{"formula": "CHCHCH on the (001) face of Al/Cu-terminated η2-CuAl in the b < c < a setting", "xc": "rev-vdW-DF2", "shortest bond from adsorbate C to surface Al [Å]": 2.03, "shortest bond from adsorbate C to surface Cu [Å]": 2.09, "C-H bond length within the adsorbate [Å]": 1.10, "longest C-C bond length within the adsorbate [Å]": 1.43}